DFT results

| formula | symmetry | theory | thermal-conductivity-weighted median phonon mean free path at 300 K from r2SCAN BTE calculations [nm] | 4ph scattering rate Γ$_{4ph}$ normalised by the total rate for heat-carrying modes at 300 K (BTE with r2SCAN force constants) [%] |
|---|---|---|---|---|
| RuSb4 | C2/m | r2SCAN | 97.1 | 4.5 |
| monoclinic Bi$_2$MnScO$_6$ | C2/c | r2SCAN | 14.3 | 14.5 |
| orthorhombic CrOF | Pmmn | r²SCAN+rVV10 | 68.4 | 9.3 |
| rhombohedral BiSb | R3m | r²SCAN+rVV10 | 30.1 | 32.7 |